DFT results

DFT (r2SCAN) predicts that a (20-1) slab of Ti3La2O9 [Cm, monoclinic] has a surface energy of 1.08 J/m².

DFT (r2SCAN) gives TlAlAs2S5 [P1] a formation energy of -0.54 eV per atom.

DFT (r2SCAN) gives Hf10TlGa3C6Bi [P3m1, trigonal] a formation energy of -0.82 eV per atom.

DFT (r2SCAN) gives Rh3Si [I4/mcm, tetragonal] a shear modulus of 89 GPa and a Young's modulus of 238 GPa.